Calculated properties

[the learned potential PET-MAD (on structures that it relaxed and DFT didn't)] delafossite AgScO2 in R-3m, ion: Ag, by: vacancy: activation energy for Ag vacancy hopping (machine-learned force field) = 0.52 eV